Simulation summary

Crystal, Symmetry, System, Functional, Remark, Result
Ca₂ZnO₃, "Cmc2₁, orthorhombic", "native oxygen interstitial, in the growth that favours it most", r²SCAN with HSE06 band edges, -, formation energy with Fermi level in mid gap 1.79 eV
MgZn2(AsO4)2, P21/c, As vacancy, DD-RSH-CAM, further charges may be stable, transition level above valence band (-2/-3) 5.73 eV; transition level below conduction band (-2/-3) 1.67 eV; transition level above valence band (-3/-5) 6.44 eV; transition level below conduction band (-3/-5) 0.96 eV
(100)-oriented SrSc₂Se₄ surface, "Pnma, orthorhombic", "Sr-terminated, with Se beneath", r²SCAN+rVV10, -, outer atoms move out from slab middle (Sr) -0.44 Å
monoclinic HfO₂, "P2₁/c, monoclinic", "hafnium-vacancy-assisted migration of hafnium-site tungsten, charge state -2", DFT (r2SCAN), The r2SCAN search in the smaller supercell gave a path whose top lies 0.2 eV above this path's highest saddle in that same cell, migration barrier (along [0 0 1]) 3.30 eV; top of the highest hop in which the guest moves 3.30 eV; upper bound on the migration barrier (within the (1 0 0) plane) 3.98 eV; upper bound on the migration barrier (in all three dimensions) 4.78 eV